In2Te3 in Imm2; DFT (PBE); largest Te–ligand distance in the first coordination shell: 2.895 Å
Sn6SSe3Te2 in C2/m, biaxially strained by -2.4% in the (001) plane; r2SCAN meta-GGA; largest Te–ligand distance in the first coordination shell: 3.126 Å; strain component in the direction normal to (001): 2.113 %
ordered InTe0.5S0.5 in Fmmm; r2SCAN meta-GGA; largest Te–ligand distance in the first coordination shell: 2.816 Å
Cd5HgTe6 in C2/m, at 1 GPa; DFT (PBE); largest Te–ligand distance in the first coordination shell: 3.147 Å; relative volume variation: -3.966 %